Computed values

ordered AcLuTe2.5S0.5 (Cm, No. 8), -1.6% isotropic strain within the (010) plane | PET-MAD-S 1.6 (machine-learned potential) (remark: without LO-TO splitting) | maximum zone-center phonon frequency (no LO-TO splitting) 215 cm^-1
InTlNa2F6 (R3, No. 146) | SevenNet-0 (machine-learned potential) (remark: without LO-TO splitting) | maximum zone-center phonon frequency (no LO-TO splitting) 428 cm^-1
PdCa2Se (R-3m, No. 166) | PBEsol (remark: without LO-TO splitting) | maximum zone-center phonon frequency (no LO-TO splitting) 244 cm^-1
TaNb (Fd-3m) | AM05 (remark: without LO-TO splitting) | maximum zone-center phonon frequency (no LO-TO splitting) 210 cm^-1